Computed values

Compound; Symmetry; Functional; Formation energy per atom [eV per atom]
YMgCu; Cmcm, no. 63; r²SCAN; -0.2